Calculated properties

* OH-terminated α-cristobalite SiO2(101) bearing 4.9 single Si–OH groups per square nanometer, surface O atom (bonded to Si, and to Al of the adsorbate; accepting an H bond from O; 0.2 Å below the adsorbate-free surface's top heavy atom) beside the adsorbed product of the step O-AlMe2* + O3 → O-AlMe(CH2-OOOH)* (earlier: AlMe3 monomer binds at O-H and loses Me as CH4), 0.61 nm⁻² coverage: HSE06 ΔSCF on r²SCAN+rVV10 geometries (remark: its lab check passed, but had no case like this; the product may have lower forms) O 1s XPS peak position on a binding-energy scale zeroed at the adsorbate-free surface's vacuum level and calibrated with one measured line 537.00 eV, O 1s binding energy shift relative to the substrate peak -0.95 eV
* hydroxylated m-HfO2(-111) with terminal and bridging OH coverages of 2.3 and 2.3 nm⁻², surface O atom (bonded to 2 Hf, and to C of the adsorbate; 0.9 Å below the adsorbate-free surface's top heavy atom) beside intact adsorbed butanal, 0.76 nm⁻² coverage: r²SCAN ΔSCF on r²SCAN+rVV10 geometries (remark: its lab check passed, but had no case like this; a bond of the surface opens) O 1s XPS peak position on a binding-energy scale zeroed at the adsorbate-free surface's vacuum level and calibrated with one measured line 536.33 eV, O 1s binding energy shift relative to the substrate peak 1.12 eV, O 1s initial-state shift vs. the substrate line 0.70 eV, final-state (screening) contribution to the O 1s binding energy shift from the substrate line 0.42 eV
* hydroxylated α-Al2O3(0001) surface with 15.3 bridging OH groups per nm², surface O atom (bonded to H and 2 Al, and to Hf of the adsorbate; donating an H bond to O; level with the adsorbate-free surface's top heavy atom) beside the adsorbed product of the step O-Hf(NEtMe)3* + H2O → O-Hf(NEtMe)2(OH)* + HNEtMe (earlier: Hf(NEtMe)4 binds at O-H and loses NEtMe as HNEtMe), 0.73 nm⁻² coverage: HSE06 ΔSCF on r²SCAN+rVV10 geometries (remark: its lab check passed, but had no case like this; the product may have lower forms) O 1s XPS peak position on a binding-energy scale zeroed at the adsorbate-free surface's vacuum level and calibrated with one measured line 535.93 eV, O 1s binding energy shift relative to the substrate peak 1.77 eV